r²SCAN gives O interstitial in amorphous InGaZnO₄ (cooling rate 270 K/ps) (at a site where it rests at charge 0 as a peroxide ion, with O bonded to Ga at 2.05 Å, and O bonded to Zn at 1.98 Å, In at 2.28 Å, In at 2.29 Å, Fermi level at the conduction band minimum, against ½O2) (remark: a learned potential made the glass; not checked against measurements, and a related check on crystals missed; a single hole may be bound too weakly; one site in one model; includes a lasting rearrangement of the glass; a lower form of another sort isn't counted) a formation energy in charge state -1 of 0.20 eV. optB88-vdW//rev-vdW-DF2 predicts that CCCHCHCHCHCHCO on Cu(111) (remark: the same calculation in rev-vdW-DF2 missed its lab check) has a reaction energy to form it from the gases CH₄, H₂O and H₂ of 11.78 eV. r²SCAN gives a neutral Mo vacancy in MoN in Pnma (rich limits set by the pure elements or spontaneous vacancies, ignoring other compounds) (remark: not checked against measurements; the perfect host can distort, which makes this less sure) a Mo-rich formation energy of 1.04 eV and a N-rich formation energy of 0.01 eV. RPBE//rev-vdW-DF2 gives CHCC adsorbed on Si-terminated NbSi2(10-12) (remark: the same calculation in rev-vdW-DF2 missed its lab check; the surface itself rearranges) a formation energy with CH₄(g) and H₂(g) as reference states of 4.59 eV. r²SCAN predicts that interstitial F in non-crystalline In-Zn oxide of metal ratio In:Zn = 1:5 (site of a threefold-coordinated fluoride anion at charge -1, F–Zn distances of 2.07, 2.10 and 2.31 Å, Fermi energy at the conduction band edge, with respect to ½F₂) (remark: a learned potential made the glass; not checked against measurements; one site in one model) has a formation energy in charge state -1 of -2.56 eV. rev-vdW-DF2 predicts that CH3C(O)2CHC(CH2)O adsorbed on Mo(110) (remark: this method missed its lab check) has a reaction energy to form it from the gases CH₄, H₂O and H₂ of 1.90 eV. HISS gives interstitial C near the interface of SiO2 on 4H-SiC(1-100) (0.2 Å into the 4H-SiC from interface 1, bonded to 1 C + 1 O at charge +2, bonded to 1 C + 1 O + 1 Si at charge -4, Fermi level at the VBM of 4H-SiC, against graphite) (remark: one site in one model; includes a wider rearrangement of the stack; probably a metastable form; not checked against measurements) a defect formation energy in charge state 0 of 1.29 eV. optB88-vdW//rev-vdW-DF2 predicts that CH₃NCH on Al/Rh-terminated RhAl(110) (remark: the same calculation in rev-vdW-DF2 missed its lab check) has a reaction energy to form it from the gases CH₄, NH₃ and H₂ of 1.91 eV. RPBE//rev-vdW-DF2 predicts that SiH₂F on Ir(111) (remark: the same calculation in rev-vdW-DF2 missed its lab check) has a reaction energy to form it from the gases HF, SiH₄ and H₂ of -1.72 eV. r²SCAN+rVV10//rev-vdW-DF2 gives AlBrI on Al-terminated Al₃Ti(110) (remark: the same calculation in rev-vdW-DF2 missed its lab check) a formation energy relative to Al(s), HBr(g), HI(g) and H₂(g) of -3.73 eV. r²SCAN+rVV10//rev-vdW-DF2 predicts that Ti(cyclo[CCHCHCHCH])Cl3 adsorbed on Si-terminated TiSi(210) (axes b < c < a) (remark: the same calculation in rev-vdW-DF2 missed its lab check; a bond is so stretched that an adsorbate may be little more than its pieces) has a formation energy relative to Ti(s), CH₄(g), HCl(g) and H₂(g) of -0.46 eV. HISS gives molecular O₂ trapped interstitially in an amorphous In/Ga/Zn oxide, In:Ga:Zn = 10:1:1 (adjacent to a void, where the charge 0 state is a triplet O₂ molecule with no metal bound to either O, Fermi energy at the conduction band edge, relative to gaseous O₂) (remark: a learned potential made the glass; not checked against measurements, and a related check on crystals missed; without dispersion; one site in one model; includes a lasting rearrangement of the glass) a formation energy in charge state -2 of -0.42 eV. RPBE//rev-vdW-DF2 predicts that SiH₃ adsorbed on (112)-oriented, Si-terminated tetragonal MoSi₂ after prior adsorption of 12.1 O atoms/nm² (1.24 nm² of surface per periodic cell) (remark: the same calculation in rev-vdW-DF2 missed its lab check on clean surfaces; the surface itself rearranges; the layer has a lower arrangement that the search missed; may include a further rebuilding of the surface) has a formation energy with SiH₄(g) and H₂(g) as reference states of 0.42 eV and a coverage-induced change in adsorption energy from the clean surface (positive if weaker) of 0.93 eV. optB88-vdW//rev-vdW-DF2 gives adsorbed MoO₂(HCl)(NH)Cl on β-phase Mo₂N(001) with a mixed Mo–N termination (remark: the same calculation in rev-vdW-DF2 missed its lab check; some starts fell apart, so it may be short-lived) a formation energy with Mo(s), HCl(g), NH₃(g), H₂O(g) and H₂(g) as reference species of -5.32 eV. r²SCAN predicts that amorphous indium gallium oxide (3:1 In:Ga) with one O replaced by N (at an O site with original bond lengths of 1.81 and 1.99 Å (Ga–O) and 2.10 Å (In–O), EF at the CBM, relative to ½N₂ and ½O₂) (remark: a learned potential made the glass; not checked against measurements, and a related check on crystals missed; one site in one model; includes a lasting rearrangement of the glass) has a formation energy in charge state -1 of 4.22 eV. optB88-vdW//rev-vdW-DF2 predicts that cyclo[CH2CH2CH2CH2CH] adsorbed on Rh(211) (remark: the same calculation in rev-vdW-DF2 missed its lab check) has a formation energy with CH₄(g) and H₂(g) as reference states of 2.97 eV. r²SCAN+rVV10//rev-vdW-DF2 predicts that Co(C₂H₅)Cl on Co(0001) (remark: the same calculation in rev-vdW-DF2 missed its lab check) has a formation energy relative to Co(s), CH₄(g), HCl(g) and H₂(g) of 0.31 eV. r²SCAN+rVV10//rev-vdW-DF2 gives Ni(CH3N(CH3)CH2CHN(CH3)CH3) adsorbed on Ni-terminated δ-Ni2Si(100) (axes b < a < c) (remark: the same calculation in rev-vdW-DF2 missed its lab check) a formation energy relative to Ni(s), CH₄(g), NH₃(g) and H₂(g) of 4.42 eV. HISS gives interstitial H near the interface of amorphous ZrO2 on amorphous SiO2 (0.8 Å into the amorphous SiO2 from interface 1, bonded to 1 O at charge +1, bonded to 1 Zr at charge -1, Fermi level at the VBM of amorphous ZrO2, against H2 molecules) (remark: one site in one model; includes a wider rearrangement of the stack; not converged with the cell's size; not checked against measurements) a defect formation energy in charge state -1 of 4.73 eV. rev-vdW-DF2 predicts that Ta(CH3O)2 adsorbed on N-terminated ε-TaN(10-11) (remark: this method missed its lab check) has a formation energy relative to Ta(s), CH₄(g), H₂O(g) and H₂(g) of -1.17 eV. r²SCAN+rVV10//rev-vdW-DF2 gives surface-bound C atom on Si-terminated Mo₃Si(110) (remark: the same calculation in rev-vdW-DF2 missed its lab check) a formation energy with CH₄(g) and H₂(g) as reference states of 2.68 eV. rev-vdW-DF2 predicts that dmpd adsorbed on Ru(10-11) (dmpd: 2,4-dimethylpentadienyl) (remark: this method missed its lab check) has a formation energy with CH₄(g) and H₂(g) as reference states of 3.70 eV. HSE06 gives N on O's site in amorphous In-Ga-Zn oxide (In:Ga:Zn = 2:1:3) (at an O site originally bonded to In at 2.10 Å, In at 2.10 Å, Zn at 2.17 Å, In at 2.26 Å, Fermi level at the conduction band minimum, against ½N2 and ½O2) (remark: a learned potential made the glass; not checked against measurements, and a related check on crystals missed; one site in one model) a formation energy in charge state +1 of 5.29 eV and a formation energy in charge state -1 of 4.31 eV. rev-vdW-DF2 predicts that SiI₂CH₂CHCH₂ on the silicon-terminated PtSi(011) surface, Miller index referred to axes b < a < c (remark: this method missed its lab check) has a ΔE_form (ref. CH₄(g), SiH₄(g), HI(g), H₂(g)) of -1.07 eV. r²SCAN+rVV10//rev-vdW-DF2 gives SiCl₂I on Si-terminated HfSi(210) (b < c < a setting) (remark: the same calculation in rev-vdW-DF2 missed its lab check) a ΔE_form (ref. HCl(g), SiH₄(g), HI(g), H₂(g)) of -4.47 eV. r²SCAN+rVV10//rev-vdW-DF2 predicts that Ni(PF₃)₃ on Ni/Si-terminated NiSi(111) (remark: the same calculation in rev-vdW-DF2 missed its lab check) has a formation energy relative to Ni(s), HF(g), PH₃(g) and H₂(g) of -7.70 eV. r²SCAN+rVV10//rev-vdW-DF2 predicts that cyclo-CCHCHCHCH adsorbed on the Al/Sc-terminated Al₃Sc(111) surface (remark: the same calculation in rev-vdW-DF2 missed its lab check) has a formation energy with CH₄(g) and H₂(g) as reference states of 5.65 eV. RPBE//rev-vdW-DF2 gives tmm adsorbed on Al-terminated θ-CuAl2(001) (tmm: trimethylenemethane) (remark: the same calculation in rev-vdW-DF2 missed its lab check) a formation energy with CH₄(g) and H₂(g) as reference states of 3.64 eV. RPBE//rev-vdW-DF2 gives SiH₂SiH₂ on tetragonal WSi₂(112) with Si termination (remark: the same calculation in rev-vdW-DF2 missed its lab check; some starts fell apart, so it may be short-lived) a formation energy with SiH₄(g) and H₂(g) as reference states of -0.68 eV. DD-PBE0 predicts that interstitial F in non-crystalline In-Ga oxide of metal ratio In:Ga = 1:5 (fluoride site at q = -1, bond lengths F–Ga 1.98 Å and F–In 2.23 Å, EF at the CBM, referenced to ½F₂) (remark: a learned potential made the glass; not checked against measurements; one site in one model) has a formation energy in charge state -1 of -3.58 eV. RPBE//rev-vdW-DF2 gives atomic H adsorbed on Ru/Si-terminated CsCl-type RuSi(110) precovered with 1.2 dmbd per nm² (1.7 nm² cell, dmbd: 2,3-dimethylbutadiene) (remark: the same calculation in rev-vdW-DF2 missed its lab check on clean surfaces) an E_form (ref. H₂(g)) of -0.24 eV. optB88-vdW//rev-vdW-DF2 predicts that Ta(C₂H₅)Cl₄ on Al-terminated Al₃Ta(110) (remark: the same calculation in rev-vdW-DF2 missed its lab check) has a formation energy relative to Ta(s), CH₄(g), HCl(g) and H₂(g) of -4.07 eV.